DFT results

Q: What does BEEF-vdW give for Sn7Si3 (R3m)?
A: The heat of formation is 0.1 eV atom⁻¹.

Q: What does LDA give for InAl4Sb5 (I-4)?
A: The heat of formation is -0.1 eV atom⁻¹.

Task: estimate the vdW-DF-C09 result for HfPd4Au (F-43m).
Answer: heat of formation -0.5 eV atom⁻¹

Task: estimate the PBEsol result for Cu2SiTe3 (Cmc21).
Answer: heat of formation 0.0 eV atom⁻¹

Q: What does PET-OMat-S (machine-learned potential) give for IrRhCdIn (F-43m)?
A: The heat of formation is -0.1 eV atom⁻¹.

Task: estimate the PET-OMat-S (machine-learned potential) result for Pt9Al2Sn (P-3m1).
Answer: heat of formation -0.6 eV atom⁻¹

Q: What does PBEsol give for Sc3HfAl2Rh6 (Immm)?
A: The heat of formation is -1.0 eV atom⁻¹.

Q: What does SCAN give for La3FeSb (P4mm)?
A: The heat of formation is -0.5 eV atom⁻¹.

Q: What does LDA give for Ru4PdSi5 (P4/mmm) (remark: doubtful: it includes the strain energy of another functional's geometry)?
A: The heat of formation is -0.6 eV atom⁻¹.

Task: estimate the r2SCAN result for ZnZr3N (Pmmm).
Answer: heat of formation -0.9 eV atom⁻¹

Task: estimate the PBEsol result for Sc2ZrN3 (Immm).
Answer: heat of formation -2.1 eV atom⁻¹

Task: estimate the r2SCAN result for Zr4ZnAg3In4 (Imm2).
Answer: heat of formation -0.3 eV atom⁻¹

Q: What does TPSS give for HfRu4VN6 (P3m1) (remark: doubtful: it includes the strain energy of another functional's geometry)?
A: The heat of formation is 0.0 eV atom⁻¹.

Task: estimate the PET-MAD-S 1.6 (machine-learned potential) result for Ga2S2Se (I41md).
Answer: heat of formation -0.8 eV atom⁻¹

Q: What does PBEsol give for Y2C (Cmcm)?
A: The heat of formation is -0.2 eV atom⁻¹.

Q: What does BEEF-vdW give for LaZnAl3 (I-4m2)?
A: The heat of formation is -0.4 eV atom⁻¹.